Simulation summary

| Compound | Symmetry | Functional | Remark | Energy of formation [eV/atom] |
|---|---|---|---|---|
| TiTaMo2 | F-43m, cubic | PET-OMAD-S (machine-learned potential) | - | -0.09 |
| Ta3Ir | Pm-3n, cubic | BEEF-vdW | - | -0.46 |
| Na2CaPbCl6 | R3, rhombohedral | PBEsol+D3(BJ) | doubtful: it includes the strain energy of another functional's geometry | -1.89 |
| TaRuNiCu | I-4m2 | r2SCAN+rVV10 | - | -0.17 |
| RuCoAl2 | Cmmm, orthorhombic | GAM | - | -0.58 |
| ZnHgTe2 | P3m1, trigonal | DFT-r2SCAN | - | -0.35 |
| In5GaAlAsSb6 | Cm, monoclinic | DFT-PBEsol | - | -0.09 |
| Mg4InGaSb2N8 | Pm | r2SCAN+D3(BJ)-ATM | doubtful: it includes the strain energy of another functional's geometry | -0.53 |
| MgCd3STe3 | Amm2, orthorhombic | WC | doubtful: it includes the strain energy of another functional's geometry | -0.52 |
| LaGaGe | P6/mmm, hexagonal | mBEEF | doubtful: it includes the strain energy of another functional's geometry | -0.77 |
| MgCu2SnTe4 | P-42m, tetragonal | DFT-HSE06 | doubtful: it includes the strain energy of another functional's geometry | -0.44 |
| CdLaCuGa2 | I-4m2 | SOGGA11 | - | -0.43 |
| FeAgNi | I4mm, tetragonal | DFT-PBEsol | - | 0.21 |
| Mg2Ga2PN | Imma, orthorhombic | PET-OMAD-S (machine-learned potential) | - | -0.31 |
| In3GaN3Sb | R3m, rhombohedral | MACE-MPA-0 (machine-learned potential) | - | 0.10 |
| Hf2TaNb3C4 | C2, monoclinic | PET-OMAD-S (machine-learned potential) | - | -0.75 |